Computed values

We ran RPBE on a single Ag atom adsorbed on TiN(111) with a complete O overlayer at the bulk-continuation N sites (unreacted with the surface) (remark: the same calculation in r2SCAN+rVV10 missed its lab check; an idealized termination) and found that its binding energy relative to the free atom (positive = bound) is 0.53 eV.

We ran DFT-PBEsol on an individual iridium atom adsorbed on W(110) bearing a (2×1) adlayer of oxygen in threefold-coordinated hollows at half-monolayer coverage (including any reaction with the surface) (remark: the same calculation in r2SCAN+rVV10 missed its lab check; it reacts with the surface, and a lower structure may well be missing) and found that its binding energy relative to the free atom (positive = bound) is 6.95 eV.

When a single In adatom on clean tetragonal W₂N(001) (β-Mo₂N structure) (unreacted with the surface) is calculated with r²SCAN+rVV10 (remark: this method missed its lab check; the slab's magnetism may be an artefact; the surface is metastable, as it has a lower form), the binding energy relative to the free atom (positive = bound) is 3.51 eV.

We ran r²SCAN+rVV10 on a single Ta adatom on bare β-Mo2N(001) (unreacted with the surface) (remark: this method missed its lab check; the slab's magnetism may be an artefact) and found that its binding energy relative to the free atom (positive = bound) is 6.28 eV.

We ran r²SCAN+rVV10 on one Sn atom adsorbed on Si(111) with each topmost Si atom capped by a single H (unreacted with the surface) (remark: this method missed its lab check) and found that its binding energy relative to the free atom (positive = bound) is 0.80 eV.

When an adsorbed Pt monomer on ML 1T-HfS₂ (including any reaction with the surface) is calculated with DFT-PBEsol (remark: the same calculation in r2SCAN+rVV10 missed its lab check; it reacts with the surface, and a lower structure may well be missing; the program warned about an electronic state), the binding energy relative to the free atom (positive = bound) is 5.35 eV.

We ran rev-vdW-DF2 on a single Ir adatom on α-cristobalite SiO2(101) with 4.9 Cl per nm² (unreacted with the surface) (remark: the same calculation in r2SCAN+rVV10 missed its lab check; rests on an intact structure that is metastable against reacting with the surface) and found that its binding energy relative to the free atom (positive = bound) is 1.76 eV.

When W/β-Si₃N₄(0001) (single adatom, clean surface) (unreacted with the surface) is calculated with r²SCAN+rVV10 (remark: this method missed its lab check; the surface is metastable, as it has a lower form), the binding energy relative to the free atom (positive = bound) is 6.69 eV.

When a single Co adatom on monolayer 1T-PtSe2 (unreacted with the surface) is calculated with r²SCAN+rVV10 (remark: this method missed its lab check; rests on an intact structure that is metastable against reacting with the surface), the binding energy relative to the free atom (positive = bound) is 2.35 eV.

We ran HSE06+D3(BJ)//r²SCAN+rVV10 on a single Sb adatom on bare α-Al2O3(0001) (unreacted with the surface) (remark: the same calculation in r2SCAN+rVV10 missed its lab check) and found that its binding energy relative to the free atom (positive = bound) is 1.18 eV.

When one Ni atom adsorbed on bare NiSi(010) (Pnma, b < a and b < c) (including any reaction with the surface) is calculated with r²SCAN+rVV10 (remark: this method missed its lab check; may include a change of the surface itself; it reacts with the surface, and a lower structure may well be missing; the thin slab distorts; the surface is metastable, as it has a lower form), the binding energy relative to the free atom (positive = bound) is 5.39 eV.

We ran r²SCAN+rVV10 on an isolated Pt adatom on clean m-HfO₂(1̄11) (unreacted with the surface) (remark: this method missed its lab check; rests on an intact structure that is metastable against reacting with the surface; a lower structure may have been missed) and found that its binding energy relative to the free atom (positive = bound) is 3.10 eV.